LAK on r²SCAN geometries run on amorphous InGaZnO4 of low density (4.75 g/cm³), Zn atom (neighbours O at 1.83 and 2.09 Å; H at 1.63 Å; nearest metal In at 2.76 Å; 1.63 Å from the defect) at an O vacancy holding one H (charge 0; as H on metal; the missing O was bonded to 2 In and 1 Zn; nearest metals Zn at 1.7 Å, In at 2.3 Å, In at 2.4 Å, Ga at 3.2 Å and Ga at 3.7 Å) (remark: a learned potential made the glass; this form is never the stable one in HSE06) finished: atomic s spin population ρ_s in the PAW sphere = -0.002 electrons, atomic p spin population (PAW sphere) = 0.021 electrons, d spin density integrated over the atom's PAW sphere = 0.011 electrons